First-principles data

compound, case, theory, remark, result
restructured form of amorphous Al2O3 with F, "one impact of a neutral 25 eV Ar atom, incident along the normal, aimed at a point 0.1 Å from the highest atom, which is F, on a line that passes 0.07 Å from F 1.3 Å above the top and 0.98 Å from Al at the top, slab at 0 K", r²SCAN molecular dynamics, "not checked against measurements; one trajectory, not a mean; a learned potential made the glass", number of ruptured slab bonds left unhealed between the remaining atoms after relaxation 2; post-relaxation number of new bonds between the remaining slab atoms 3
rearranged form of bare β-Si3N4(0001), "one impact of a neutral 25 eV H atom, incident along the normal, aimed at a point 0.1 Å from the highest Si atom, on a line that passes 0.10 Å from Si 0.6 Å below the top and 1.66 Å from N at the top, slab at 0 K", r²SCAN molecular dynamics, "not checked against measurements; the pseudopotentials make the closest collision's repulsion too low; one trajectory, not a mean", residual broken-bond count in the slab 0.00